DFT results

Crystal  Space group  System  Method  Theoretical band gap [eV]
C₂N₂RuW₃  P3m1  -  PBEsol+DMFT  0.00
CoNi₂PtSi₄  I4mm  ordered I4mm structure with 20% unlike-atom pairs  DFT-HSE06  0.00
Fe₅Si  P3̄m1  -  PBEsol+SOC  0.00
Ag₄Bi₃Cd₄Sb  I4mm  -  optB86b-vdW  0.00